Task: estimate the vdW-DF-cx result for CdZnS2 (P-4m2) ((110) biaxial strain, ε = +0.8%).
Answer: computed direct gap Eg,dir 1.509 eV

Task: estimate the r²SCAN result for Ga6S2OSe6 (Imm2) (in the Al6S2OSe6 lattice) (remark: doubtful).
Answer: direction-averaged hole mass mh (harmonic mean) 0.759 m0

Q: What does GGA-PBEsol give for Heusler TiCu2Al (in the TiIr2Al lattice)?
A: The density of electronic states g(E) within roughly 0.2 eV on either side of the Fermi level is 0.451 states/eV per atom and the Fermi velocity averaged over the Fermi surface is 4.737 10⁵ m/s.

Task: estimate the SCAN result for WVSTe3 (P3m1).
Answer: total magnetic moment per atom 0.16 μB per atom

Q: What does r2SCAN+rVV10 give for RuF2Cl2 (Cmmm) (remark: not the ground state)?
A: The average volume per atom is 17.4 Å^3/atom.

Q: What does vdW-DF3-opt2 give for La3CuSnS7 (P6_3) (remark: doubtful: it includes the strain energy of another functional's geometry)?
A: The formation energy from the elements is -1.71 eV per atom.

Task: estimate the HSE result for InGa2Al3As6 (R3).
Answer: computed band-gap energy 1.65 eV

Task: estimate the r²SCAN result for orthorhombic perovskite strontium molybdate(IV) (Imma) ((001) biaxial strain, ε = +1.6%).
Answer: longest Sr bond length in the first coordination shell 2.852 Å and εzz (z normal to the (001) plane) -1.462 %

Task: estimate the PET-OMat-S (machine-learned potential) result for SrPdBr6 (R-3).
Answer: Voigt–Reuss–Hill shear modulus 6.04 GPa, Young's modulus (Voigt–Reuss–Hill average) 16.31 GPa, elastic stiffness constant C11 24.86 GPa, elastic stiffness constant C12 10.79 GPa, elastic stiffness constant C13 15.22 GPa and elastic stiffness constant C33 35.72 GPa

Task: estimate the GGA-PBEsol result for MnNi3Ga2 (P-3m1) (↑↑↓ spin order).
Answer: computed band-gap energy 0.00 eV

Q: What does r²SCAN give for ZrPd8 (I4/mmm)?
A: The average volume per atom is 15.5 Å^3/atom.

Q: What does SCAN+rVV10 give for Ta2Nb2Cr6CoNi (P2/m)?
A: The density of electronic states g(E) within roughly 0.4 eV on either side of the Fermi level is 1.212 states/eV per atom.

Q: What does GGA-PBEsol give for SrMnSeO6 (P312)?
A: The softest optical mode frequency at q = 0 (negative if unstable) is 127.7 cm-1.

Q: What does DFT-LDA give for HfTi3Se8 (C2/m) (remark: doubtful: it includes the strain energy of another functional's geometry)?
A: The formation energy from the elements is -1.05 eV per atom.

Task: estimate the HSE result for Ti4MoCo (Cmmm).
Answer: density of electronic states g(E) within roughly 0.2 eV on either side of the Fermi level 0.855 states/eV per atom

Q: What does r²SCAN give for Gd4BiSbC4 (P4/mmm)?
A: The average volume per atom is 20.8 Å^3/atom.